Q: What does RPBE//r²SCAN+rVV10 give for the reaction OH* + CF3COOH → O2CCF3* + H2O (surface group's replacement) on amorphous SiO$_2$ with 4.1×10¹⁴ OH/cm² (1.45 nm² cell) (remark: not checked against measurements; one patch of a glass that a learned potential made)?
A: The E$_a$ from the adsorbed state is 1.12 eV, the apparent barrier referenced to separated reactants is 1.03 eV and the ΔE‡_rev (adsorbed products) is 0.97 eV.

Q: What does HSE06 give for interstitial F in InGaZnO4 (space group P2/m) (with its cations ordered, in its lowest form at each charge) (remark: not checked against measurements)?
A: The Ω$_{rel}$ at q = 0 is 10.6 Å^3.